Calculated properties

When an In atom (neighbours O at 2.10, 2.11, 2.13, 2.16 and 2.35 Å; nearest metal Ga at 3.27 Å; 2.56 Å from the defect) at an O vacancy (charge +2; the missing O was bonded to 3 In and 1 Ga; nearest metals In at 2.2 Å, Ga at 2.4 Å, In at 2.4 Å, In at 2.6 Å and Ga at 3.4 Å) in non-crystalline InGaZnO₄ is calculated with HSE06 ΔSCF on r2SCAN geometries (remark: not checked against measurements; a learned potential made the glass; without the cell's charged background, about 0.2 eV higher per unit of positive charge), the core-level In 3d binding-energy shift (relative to its element's mean in the defect-free film) is 0.80 eV.